Calculations on a 2-atom W cluster on Si(100)-(2×1), with one H on each dimer atom (lowest form found, including any reaction with the surface) with PBEsol (remark: the same calculation in r2SCAN+rVV10 missed its lab check; it reacts with the surface, and a lower structure may well be missing) yield an energy per atom above the bulk-metal reference of 2.78 eV and an Eb = (E_slab + n E_atom − E_cluster/slab)/n of 6.36 eV.
With r2SCAN with HSE06 band edges, we obtain for interstitial Al in rutile MgF2 in P42/mnm (remark: a lower state may be missing; an unsure finite-size correction) a zero-phonon transition energy for hole capture by the q = +1 defect of 6.25 eV, a relaxation energy for hole capture in charge state +1 of 2.05 eV, an average phonon energy for hole capture in charge state +1 of 61 meV, a lower bound on the HR factor for hole capture at charge +1 of 33.7, a classical barrier for nonradiative hole capture in charge state +1 of 2.15 eV and an emission FWHM at 300 K for hole capture in charge state +1 of 0.92 eV.
Calculations on the complex formed by a Si antisite on the C site and interstitial O (Si_C–Oᵢ) in 4H-SiC (4H polytype, charge +2, C1 symmetry, local vibrational mode: the 5th highest of 5, shared by the defect's O and Si, in a phonon gap) with r2SCAN yield a fractional contribution to the mode kinetic energy from a C atom in the neighbourhood of the defect of 0.02 and an angle of the mode eigenvector to the crystallographic c axis at the defect's oxygen atom of 67 degrees.
Calculations on an O atom (bonded to 2 In and 1 Ga; 3.99 Å from the defect) at an O vacancy holding one H (charge -1; as H on metal; the missing O was bonded to 3 In and 1 Ga; nearest metals Ga at 1.6 Å, In at 1.7 Å, In at 2.3 Å, In at 2.5 Å and Ga at 3.7 Å) in amorphous In-Ga-Zn oxide (In:Ga:Zn = 3:2:1) with HSE06 on r2SCAN geometries (remark: such values missed their lab check; a learned potential made the glass; it may ionize in a larger cell; metals trap two of the electrons, and in HSE06 such forms are almost never as stable as charge +1) yield a ¹⁷O C_Q of 6.12 MHz.
Calculations on a Ga atom (bonded to 4 O; 3.21 Å from the defect) at an O vacancy holding one H (charge +1; as H on metal; the missing O was bonded to 1 Ga and 3 Zn; nearest metals Zn at 1.7 Å, Zn at 1.8 Å, Zn at 2.6 Å, Ga at 3.2 Å and Ga at 3.2 Å) in amorphous gallium zinc oxide with an atomic Ga:Zn ratio of 1:1 with LAK on r2SCAN geometries (remark: such values missed their lab check; a learned potential made the glass; includes a lasting rearrangement of the glass) yield a ⁷¹Ga quadrupole coupling C_Q (eQV_zz/h) of 19.3 MHz.
With ωB97X-D3(BJ), we obtain for gaseous C2N2⁻ (doublet, anion of: cyanogen) a Hirshfeld charge on each N atom of -0.42 e, a Hirshfeld charge on each C atom of -0.08 e, a per-atom N Hirshfeld spin population of 0.32 and a per-atom C Hirshfeld spin population of 0.18.
Calculations on one adsorbed Mo atom at a step along the close-packed direction of Mo(110) with an alternating Mo–Mg edge with transition-state theory on r2SCAN+rVV10 (remark: this method missed its lab check on barriers; the adatom is metastable, as it's lower once it enters or rearranges the surface; the slab's magnetism may be an artefact; the added element's arrangement is assumed) yield a step-edge diffusion hop rate per path along the lower side of the step at 25 °C of 9.9e-05 s⁻¹, a step-edge diffusion hop rate per path along the lower side of the step at 100 °C of 0.18 s⁻¹, a step-edge diffusion hop rate per path along the lower side of the step at 250 °C of 970 s⁻¹ and a step-edge diffusion hop rate per path along the lower side of the step at 400 °C of 110000 s⁻¹.
Calculations on a surface Hf atom (bonded to 6 O, and to O of the adsorbate; 1.6 Å below the adsorbate-free surface's top heavy atom) beside the adsorbed product of the step O-H* + O-Hf(OH)3* → (O)2Hf(OH)2* + H2O (earlier: HfCl4 binds at O-H and loses Cl as HCl, then H2O replaces the grafted group's Cl with OH, releasing HCl (three times)) on hydroxylated m-HfO₂(1̄11) with terminal and bridging OH coverages of 2.3 and 2.3 nm⁻² (coverage 0.76 × 10¹⁴ cm⁻²) with r2SCAN ΔSCF on r2SCAN+rVV10 geometries (remark: its lab check passed, but had no case like this; its calibration, in a metal, may not carry over; the product may have lower forms; less sure for a transition metal in a compound) yield a Hf 4f7/2 core ionization energy (relative to the vacuum level of the surface with no adsorbate, calibrated using one experimental peak) of 21.63 eV.
With r2SCAN, we obtain for an O vacancy with added N near the interface of amorphous HfO2 on amorphous InGaZn4O7 (6.7 Å into the amorphous InGaZn4O7 from interface 1) (remark: one site in one model; a metastable level in HSE06; the glass itself may hold the carrier; the same calculation in HSE06 missed its lab check) a trap energy ET − EV for the 0/-1 transition, with respect to the a-InGaZn₄O₇ valence band of 0.76 eV.
With transition-state theory on r2SCAN+rVV10, we obtain for the reaction O-[C3H9Si]* + Hf(MeCp)2Me(OMe) → O-Hf(MeCp)2(OMe)* + [C3H9Si]Me (Hf(MeCp)2Me(OMe) = methoxo(methyl)bis(methylcyclopentadienyl)hafnium) at a full inhibitor layer of (dimethylamino)trimethylsilane (bound by SiMe3(NMe2) + H* → SiC3H9* + C2H7N; 2.8 per nm²), less one molecule per cell, on amorphous SiO2 with 4.1 OH per nm² (1.45 nm² cell, gas at 10 Pa) (remark: not checked against measurements; a spectator ligand has slipped on or left its metal; an unconfirmed saddle; one patch of a glass that a learned potential made; the separated products may be too high; the slab has a lower form; with estimated vibrations) a log10 of the net rate per site in s⁻¹ at 150 °C, ignoring competing reactions of -21.4, a log10 of the net rate per site in s⁻¹ at 250 °C, ignoring competing reactions of -18.1 and a log10 of the net rate per site in s⁻¹ at 350 °C, ignoring competing reactions of -15.9.
Calculations on the reactant complex of the gas-phase reaction MoOF4 + Si(OH)3(Si(OH)3) → MoO(Si(OH)3)F3 + SiF(OH)3 (singlet; second reactant: a molecular model of an oxygen vacancy, which is an Si-Si bond; surface modeled: silica) with PW6B95-D3(BJ)//ωB97X-D3(BJ) (remark: not checked against measurements) yield an enthalpy minus the summed enthalpies of the isolated reactants, all at 298 K of -80.8 kJ mol⁻¹.
With rev-vdW-DF2, we obtain for the band of the Mo-Cl stretch of Cl bonded to Mo and Ru (one mode per cell) at the reacting site after the step MoOCl4 → MoOCl3* + Cl* on Ru(0001) with no preadsorbed species (1.0 nm² supercell) (remark: the product may have lower forms) a mean bond distance of the stretching bonds of 2.368 angstrom.
With PBEsol ΔSCF on r2SCAN+rVV10 geometries, we obtain for an N atom (bonded to 2 C and Zr, and to Ir of the surface; one of 2 alike) of intact adsorbed Zr(NMe2)4 on Ir(111) surface with a 1/4 ML (2×2) oxygen overlayer in fcc hollow sites (coverage 0.98 × 10¹⁴ cm⁻²) (remark: not checked against measurements) a N 1s binding energy plus the adsorbate-free surface's work function, minus the 1s binding energy of N bonded to 2 C and Zr in gas-phase Zr(NMe2)4 of 0.70 eV.
With ωB97M-V/SMD//B3LYP-D4, we obtain for Ga–P bond cleavage in GaCl₂(H₂O)-PH₂ (a cluster model of GaP) by HCl in aqueous solution (pathway with the new ligand coordinating to the metal first, 3 additional explicit waters, preformed etchant complex at 1 mol/L) (remark: this method missed its lab check; includes the metal's uptake of water; the metal may hold too few waters) a relative electronic energy of the pre-reactive complex (separated reactants set to zero) of -48.1 kJ mol⁻¹, an electronic energy of the first transition state relative to the separated reactants (H transfer) of -5.4 kJ/mol, an electronic energy of the first intermediate relative to the separated reactants (with the bond whole and no new group other than water on the metal) of -37.7 kJ/mol, a TS2 electronic energy referenced to the free reactants (Ga-Cl bond-forming step) of -35.7 kJ mol⁻¹, an Eel(INT2) − Eel(separated reactants) with the bond intact and a new non-H2O ligand on the metal of -67.3 kJ mol⁻¹ and an electronic energy of TS3 (Ga-P bond cleavage) relative to the separated reactants of -66.8 kJ mol⁻¹.
With HSE06, we obtain for a Sr atom occupying a Ga lattice site (SrGa) in ZnInGaO₄ in R3m (remark: the host's gap may be too narrow; not checked against measurements) a (0/-1) defect level above the top of the valence band of 0.74 eV and a (0/-1) defect level below the bottom of the conduction band of 2.30 eV.
Calculations on a single He atom interacting with a perfect free-standing monolayer of 1H-WS₂ (at the physisorption minimum) with r2SCAN+rVV10 yield a guest–midplane distance of 4.91 angstrom, a Bader charge on He of 0.00 e, a minimum He(guest)–S(sheet) distance of 3.81 angstrom, a greatest distance by which a membrane atom is displaced of 0.00 angstrom and a total spin magnetic moment of 0.00 μ_B.
Calculations on the complex formed by an O atom occupying a N lattice site and a Ga vacancy (ON–VGa) in wurtzite GaN (charge -2, Cs symmetry, atom: the defect's O, with 3 Ga as neighbours) with r2SCAN yield a largest eigenvalue of the on-site force-constant matrix (all other atoms held fixed) of 20.1 eV/Å², an on-site IFC (intermediate axis, other atoms fixed) of 18.8 eV/Å² and an on-site force constant along the softest direction (all other atoms fixed) of 5.71 eV/Å².
With ωB97M-V//ωB97X-D3(BJ), we obtain for the reaction WI⁺(g) → W(g) + I⁺(g) (remark: not checked against measurements; includes a large, rough spin-orbit shift; a ground state's spin is unsure) an energy change on dissociation at 0 K of 5.55 eV.
Calculations on the homogeneous gas reaction RuOF₄ + HCl → Ru(OH)ClF₄ (addition route) with ωB97M-V//ωB97X-D3(BJ) (remark: not checked against measurements; spin-contaminated) yield a transition-state enthalpy relative to the separated reactants at 298 K for the triplet pathway of 122.7 kJ mol⁻¹.
Calculations on AlF₂I adspecies on the Al termination of Al₃Ti(110) with RPBE//rev-vdW-DF2 (remark: the same calculation in rev-vdW-DF2 missed its lab check on binding energies) yield a harmonic ΔG_ads at 200 °C, 10 Pa of -0.16 eV, a harmonic ΔG_ads at 300 °C, 10 Pa of 0.11 eV and a harmonic ΔG_ads at 400 °C, 10 Pa of 0.38 eV.
With HSE06 (relaxed in HSE06), we obtain for one added water molecule (whole or as two hydroxyls) in amorphous In-Zn oxide (In:Zn = 1:5) (at a site beside a void where it rests at charge 0 as two hydroxyls, with O bonded to Zn at 1.98 Å, Zn at 2.01 Å, In at 2.25 Å, and O bonded to Zn at 1.98 Å, In at 2.24 Å) (remark: a learned potential made the glass; not checked against measurements, and a related check on crystals missed; one site in one model) an energy of two hydroxyls relative to the intact molecule of -0.85 eV.
With LAK on r2SCAN geometries, we obtain for an O atom (bonded to 1 Ga and 3 Zn; 2.54 Å from the defect) at interstitial H (charge +1; as a hydroxyl; nearest metals Ga at 2.4 Å, Zn at 2.4 Å, Zn at 2.6 Å, Ga at 3.2 Å and Zn at 3.4 Å) in a-In–Ga–Zn–O with cation ratio In:Ga:Zn = 1:3:6 (remark: such values missed their lab check; a learned potential made the glass; the sign means little, as η is near 1) a ¹⁷O C_Q of 3.31 MHz.
With r2SCAN+rVV10 with PBEsol's Born charges and ε∞, we obtain for Al-doped rutile TiO₂ with 2 Al replacing Ti and 1 O vacancy per 16 formula units (most stable candidate in the search, +1% biaxially strained (110) layer with Cm symmetry, rutile prototype axes with b ≥ a, monodomain at 0 K with no strain relaxation) (remark: this method missed its lab check; the rutile cell can't hold a distortion that may lower it; for one orientation of the dopants; the cell is polar, so this may be a frozen ferroelectric's response; undoped rutile TiO2 comes out much too soft) a minimum eigenvalue of the total (electronic + ionic) dielectric tensor of 72.0, an intermediate principal component of the diagonalized static dielectric tensor of 113 and a largest principal static dielectric constant of 220.
With r2SCAN on r2SCAN+rVV10 geometries, we obtain for a free-standing (001) film of 3 cation layers cut from brookite (Pbca) TiO2 (indexed on a 9.2 × 5.4 × 5.1 Å cell, bare) (remark: not checked against measurements; these methods wrongly put other TiO2 phases below rutile) a bulk transformation energy from rutile (P42/mnm) to the polymorph from which the slab was cut of -28.7 meV per cation.